DFT results

compound	system	functional	remark	result
amorphous HfO2 with 6.7 OH/nm²	reaction C2H5O* + H* → EtOH at a full inhibitor layer of ethanol (bound by EtOH + OH* → C2H5O* + H2O; 5.9 per nm²), 1.19 nm² periodic slab model	r²SCAN+rVV10	one patch of a glass that a learned potential made	Bader charge on the reacting Hf atom in the transition state 2.71 e; Bader charge on the reacting H atom in the transition state 0.62 e
hydroxylated α-cristobalite SiO2(101) with 4.9 single silanols per nm²	reaction O-Hf(C5H5)(OH)2* + H2O → O-Hf(OH)3* + CpH (co-reactant's ligand exchange; following O-H* + HfCp(NMe2)3 → O-Hf(C5H5)(NMe2)2* + HNMe2 and then O-Hf(C5H5)(NMe2)2* + H2O → O-Hf(C5H5)(NMe2)(OH)* + HNMe2 and then O-Hf(C5H5)(NMe2)(OH)* + H2O → O-Hf(C5H5)(OH)2* + HNMe2; the grafted Hf is bonded to one O of the surface), 1.63 nm² simulation cell	r²SCAN+rVV10	-	Bader charge on the reacting Hf atom in the transition state 2.67 e; Bader charge on the reacting O atom in the transition state -1.24 e; Bader charge on the reacting H atom in the transition state 0.44 e